Computed values

* (100) tetragonal ordered Cd$_{0.2}$Zn$_{0.8}$Se surface [No. 119]: DFT (r2SCAN) IP 5.89 eV
* (100) orthorhombic Sc$_2$S$_3$ surface [No. 70]: DFT (r2SCAN) IP 5.83 eV
* orthorhombic BaPd$_2$Zn$_2$ [No. 70]: DFT (r2SCAN) calculated E$_g$ 0.00 eV
* triclinic CaTa$_4$VO$_{12}$ [No. 1], temperature: 300: Boltzmann equation in the hybrid HSE06 phonon ⟨Γ/ω⟩ at 300 K (HSE06, BTE) 2.97 %, off-diagonal share of the lattice thermal conductivity at 300 K in an HSE06 BTE calculation 16.45 %
* Be3N2 [Ia-3]: G0W0@r2SCAN minimum vertical gap from one-shot GW before the excitonic correction 5.41 eV
* tetragonal BeHgSn$_2$As$_4$ [No. 121], temperature: 300: DFT-PBEsol (remark: without scattering by electrons) largest eigenvalue of the κ$_l$ tensor at 300 K (Peierls–Boltzmann equation, DFT-PBEsol) 6.63 W/m·K, directionally averaged isotopically pure lattice thermal conductivity κ$_{lat}$ at 300 K from the Boltzmann transport equation with the PBEsol functional 6.18 W/m·K, phonon thermal conductivity in the a direction at 300 K from the BTE with PBEsol force constants 6.63 W/m·K, PBEsol phonon thermal conductivity in the b direction at 300 K from Boltzmann transport theory 6.63 W/m·K, lattice thermal conductivity κ$_l$ parallel to c at T = 300 K from Boltzmann transport calculations with the PBEsol functional 4.86 W/m·K
* orthorhombic Ac$_4$GaSi$_3$ [No. 25]: DFT (r2SCAN) mass per unit volume 7.53 g/cm3, cohesive energy E$_c$ 4.51 eV atom⁻¹
* hexagonal Ca$_5$As$_3$ [No. 193]: DFT (r2SCAN) (remark: the magnetic order is undecided) maximum on-site magnetic moment 0.06 μB, μ$_{0M}$ 0.05 T, Fermi-level spin polarization magnitude 4 %